First-principles data

[DFT (r2SCAN)] Bi2AgLiNa4 (P-6m2, No. 187): magnetic moment = 0.00 μB per atom
[DFT (r2SCAN)] Mo3Ac2Si4 (P2_1/c, No. 14): magnetic moment = 0.00 μB per atom
[DFT (r2SCAN)] FeLiSe2 (I-42d, No. 122): magnetic moment = 0.00 μB per atom
[DFT (r2SCAN)] AcYSe3 (Pnma, No. 62): magnetic moment = 0.00 μB per atom